Computed values

TPSSh gives SO2 in P2_12_12_1, No. 19 a theoretical energy gap of 4.0 eV.

HSE06 gives La2SeS3 in Imm2 a theoretical energy gap of 2.5 eV.

optB88-vdW gives La4CuAu2Ge in Pmm2, No. 25 a theoretical energy gap of 0.0 eV.

HISS predicts that MnCr2Se4 in P-1, No. 2 (remark: doubtful) has a theoretical energy gap of 1.8 eV.

HISS+SOC predicts that CsRbCa2Sb2 in P4mm, No. 99 (in the CsRbCa2Bi2 lattice) has a theoretical energy gap of 2.1 eV.

HSE06 gives RbInS2 in R-3m, No. 166 a theoretical energy gap of 2.8 eV.

HSE06 predicts that Hf2WCu in P4/mmm, No. 123 has a theoretical energy gap of 0.0 eV.

LDA (VWN) predicts that MgIn2Te4 in P-42m, No. 111 has a theoretical energy gap of 0.7 eV.

HSE06 predicts that TiHf2B6 in P6/mmm (on the lattice of ScHf2B6) has a theoretical energy gap of 0.0 eV.

HSE12s gives Y3PdAg2 in P-3m1, No. 164 (in the Y3PdZn2 lattice) a theoretical energy gap of 0.0 eV.

PBEsol gives SrCa5O6 in C2/m, No. 12 (-1% (001) biaxial strain) a theoretical energy gap of 3.4 eV.

optB88-vdW gives magnesite (MgCO3) in R-3c (-1.5% uniaxial strain along [1-100]) a theoretical energy gap of 5.0 eV.